Computed values

tetragonal YTeF(100) surface (space group #129), 10.1 Å film by GGA-PBE => E_vac − E_VBM 4.38 eV
orthorhombic PbSnS2(010) surface (space group #38), 6.1 Å film by rVV10 => EA 4.20 eV
monoclinic PtPdNi2Si4 (space group #6) by GGA-PBEsol => Si–neighbour distance averaged over the 8 closest atoms 2.501 Å
rocksalt titanium carbide(110) surface, 9.2 Å film by MEAM (force field) => specific surface energy 3.57 J m⁻² [expt.: TiC (Fm-3m): mean surface energy = 1.19 J/m² (polycrystal)]
orthorhombic antimony selenoiodide (space group #62), Te_I, 12.5% Te by PBE+D3(BJ) => unit cell dimension a 8.623 Å, b 4.107 Å, length of lattice vector c 10.31 Å, average distance from the dopant site to its 2 nearest neighbors 3.019 Å, volume change per atom -0.923 %
monoclinic Ba3Cd2As4(010) surface (space group #12), 7.0 Å film by RPBE => vacuum work function 2.47 eV
monoclinic FeNbSe4 (space group #8) by PBE+D3(BJ) => mean atomic volume 19.6 Å3/atom
orthorhombic TiNbO4 (space group #44) by DFT-LDA => density of states within about 0.2 eV of the Fermi energy 0.598 states/eV per atom
HfRu, (110) surface slab, about 11 Å thick, with Li for the outermost Hf by GGA-PBEsol => density of states within about 0.2 eV of the Fermi energy 0.739 states/eV per atom
alpha-tungsten disilicide, neutral V_W, 27-atom cell, W-rich by SevenNet-l3i5 (machine-learned potential) => E_form 2.86 eV
tetragonal Zn2SiGeAs4 (space group #82) by GGA-PBEsol => harmonic mean of the directional hole effective masses 0.106 m_0, polycrystalline shear modulus in the Voigt-Reuss-Hill approximation 42.20 GPa, aggregate Young's modulus Y (VRH) 105.8 GPa, highest Γ-point phonon frequency of the simulation cell 378.7 1/cm, Hill-averaged Poisson ratio 0.254, polycrystalline P-wave velocity 5.031 km/s
ZrPtSi (space group F-43m) by GGA-PBEsol => unit cell dimension a 6.072 Å, ρ 9.330 g/cm3, average nearest-neighbor distance 2.629 Å, shortest interatomic distance 2.629 Å
In2Ga2Se3Te (space group Pm), sheet, 1 layer by PET-MAD-S 1.6+D3(BJ) (machine-learned potential) => energy of cleavage 0.28 J m⁻²
triclinic Sn2Si3C2Ge3 (space group #1), Ga_Sn (site 1 of 2), 1 in 6 by r²SCAN => substitution energy -0.72 eV
Ni3Sn2Bi2 (space group C2/m), (110) surface, 11.6 Å film by r²SCAN (remark: doubtful: it includes the strain energy of another functional's geometry) => specific surface energy 0.79 J m⁻²
monoclinic Hg5SSe2Te2 (space group #8) by GGA-PBEsol => unit cell dimension a 7.629 Å, b 4.402 Å, length of lattice vector c 18.21 Å
ScCu2InO4 (space group C2/m) by GGA-PBEsol => Θ_D (elastic) 376.5 K
triclinic CoNiCd2Sb8 (space group #2) by WC => density of states within about 0.4 eV of the Fermi energy 0.580 states/eV per atom, E_mix (ref. NiCdSb4 and CoCdSb4, both P21/c) -0.048 meV/atom
3C-SiC (space group F-43m), (110) surface, 6.1 Å film, hydrogen-capped by GGA-PBE (remark: doubtful: it includes the strain energy of another functional's geometry) => surface formation energy with respect to the bulk and H2 molecules -0.160 J m⁻²
rhombohedral SrAg2Ga (space group #166), Ca_Sr, 12.5% Ca by r²SCAN => density of states within about 0.4 eV of the Fermi energy 0.442 states/eV per atom
BaTiO3 (space group Amm2), N substituting for O (next to 2 Ti), 1 in 18 by SevenNet-l3i5+D3(BJ) (machine-learned potential) => substitution energy 4.97 eV
orthorhombic SrCaSi(010) surface (space group #62), 4.9 Å film by PET-OMat-S (machine-learned potential) => specific surface energy 0.46 J m⁻²
rhombohedral GaAlNAs(11-20) surface (space group #160), 7.1 Å film by GGA-PBE => average nearest-neighbor distance 2.039 Å, slab thickness d between the centres of the outermost atoms 6.713 Å, shortest interatomic distance 1.854 Å
trigonal Fe3Co2Ni (space group #164) by MEAM (force field) => mean atomic volume 11.6 Å3/atom